At the r²SCAN level, Sr$_2$MnPt$_3$Ga$_4$ (space group #115) shows an avg. Bader charge (Sr) of 1.41 e, an avg. Bader charge (Mn) of 0.48 e, an avg. Bader charge (Pt) of -1.41 e and an avg. Bader charge (Ga) of 0.23 e.
At the r²SCAN level, Pd5Se (space group Cmmm) shows an avg. Bader charge (Pd) of 0.01 e and an avg. Bader charge (Se) of -0.06 e.
At the r²SCAN level, Sr$_{22}$Nb$_{10}$O$_{47}$ (space group #1) shows an avg. Bader charge (Sr) of 1.61 e, an avg. Bader charge (Nb) of 2.73 e and an avg. Bader charge (O) of -1.34 e.
According to r²SCAN, CuNiSnS$_4$ (space group #74) has an avg. Bader charge (Cu) of 0.62 e, an avg. Bader charge (Ni) of 0.83 e, an avg. Bader charge (Sn) of 1.69 e and an avg. Bader charge (S) of -0.78 e.
At the r²SCAN level, Bi$_3$TiO$_7$ (space group #20) shows an avg. Bader charge (Bi) of 2.05 e, an avg. Bader charge (Ti) of 2.34 e and an avg. Bader charge (O) of -1.21 e.
At the r²SCAN level, Sr3Ca2Si2N6 (space group C2/c) shows an avg. Bader charge (Sr) of 1.48 e, an avg. Bader charge (Ca) of 1.45 e, an avg. Bader charge (Si) of 3.08 e and an avg. Bader charge (N) of -2.25 e.
According to r²SCAN, TbCuW$_2$O$_8$ (space group #2) has an avg. Bader charge (Tb) of 2.32 e, an avg. Bader charge (Cu) of 0.86 e, an avg. Bader charge (W) of 3.04 e and an avg. Bader charge (O) of -1.16 e.
At the r2SCAN+rVV10 level, Pt2Te4Cl (space group R-3m) shows an avg. Bader charge (Pt) of -0.50 e, an avg. Bader charge (Te) of 0.40 e and an avg. Bader charge (Cl) of -0.59 e.
According to r2SCAN+rVV10, CePtSb (space group #216) has an avg. Bader charge (Ce) of 1.56 e, an avg. Bader charge (Pt) of -1.23 e and an avg. Bader charge (Sb) of -0.33 e.
At the r²SCAN level, AgGeF$_5$ (space group #15) shows an avg. Bader charge (Ag) of 0.86 e, an avg. Bader charge (Ge) of 2.79 e and an avg. Bader charge (F) of -0.73 e.
At the r²SCAN level, Rb2Pb(OH)6 (space group R-3) shows an avg. Bader charge (Rb) of 0.87 e, an avg. Bader charge (Pb) of 2.16 e, an avg. Bader charge (O) of -1.23 e and an avg. Bader charge (H) of 0.58 e.
According to r²SCAN, La$_3$Ag$_3$Au$_2$ (space group #189) has an avg. Bader charge (La) of 1.51 e, an avg. Bader charge (Ag) of -0.63 e and an avg. Bader charge (Au) of -1.32 e.
At the r2SCAN+rVV10 level, KZr2Te6 (space group Amm2) shows an avg. Bader charge (K) of 0.80 e, an avg. Bader charge (Zr) of 1.74 e and an avg. Bader charge (Te) of -0.71 e.
According to r²SCAN, perovskite CaZrS$_3$ has an avg. Bader charge (Ca) of 1.55 e, an avg. Bader charge (Zr) of 2.22 e and an avg. Bader charge (S) of -1.26 e.
At the r²SCAN level, TiFeCuSn (space group #216) shows an avg. Bader charge (Ti) of 1.22 e, an avg. Bader charge (Fe) of -0.53 e, an avg. Bader charge (Cu) of -0.47 e and an avg. Bader charge (Sn) of -0.22 e.
According to r²SCAN, LuThPd2 (space group Amm2) has an avg. Bader charge (Lu) of 1.60 e, an avg. Bader charge (Th) of 1.58 e and an avg. Bader charge (Pd) of -1.59 e.